Calculated properties

Crystal, System, Theory, Remark, Result
alpha-Al2O3, "point defect Nb_Al, spin state with total moment 1 μB for defect charge +1 and 2 μB for defect charge 0", DD-r2SCAN, -, transition level above valence band (+1/0) 5.61 eV; transition level below conduction band (+1/0) 4.54 eV
"oxygen interstitial (O_i) in low-density amorphous InGaZnO4, density 4.75 g/cc", "site where it relaxes to a peroxide ion in the 0 charge state, with one O coordinated to In at 2.17 and 2.25 Å and the other to Zn at 2.09 Å and In at 2.16 Å", hybrid DFT (HSE06), "a learned potential made the glass; not checked against measurements, and a related check on crystals missed; a single hole may be bound too weakly; one site in one model; includes a lasting rearrangement of the glass", transition level above valence band (-1/-2) 1.12 eV